DFT results

At the the study of doping limits (r²SCAN, against HSE06's band edges) level, wurtz-stannite Li2CdGeS4 shows an E_CBM − E_pin for n-type doping of 0.86 eV and a p-type pinning level E_pin − E_VBM of 1.02 eV.

According to r2SCAN, Rb2SiS3 (space group C2/m) has a density ρ of 2.72 g cm⁻³, an E_compound − E_competing phases of -39 meV/atom and an atomisation energy per atom of 3.81 eV/atom.

According to r2SCAN, Fe3Pd8 (space group C2/m) has a density ρ of 10.73 g cm⁻³, an E_compound − E_competing phases of 7 meV/atom, an atomisation energy per atom of 4.41 eV/atom and an electronic density of states at the Fermi level N(EF) of 0.49 per eV per atom.

According to HSE06, BeGeP2 (space group I-42d) has an E_form of -0.35 eV/atom.